DFT results

| compound | symmetry | case | method | linear-response Curie temperature T_C [K] |
|---|---|---|---|---|
| CoNi₂ | R-3m | transition: Curie | r2SCAN linear response, Monte Carlo | 1515 |